* Cu (Fm-3m), ordered Hf-for-Cu substitution (1 per 16 Cu sites), charge-neutral Cu15Hf supercell (Im-3m) under uniaxial tensile stress along [110]: DFT (PBEsol) (remark: not checked against measurements; earlier instabilities weren't tested) ideal tensile strength (first peak of the true stress) 4.04 GPa, engineering tensile strain at the peak stress 6.2 %, change in the ideal tensile strength from the pure host's -28.7 %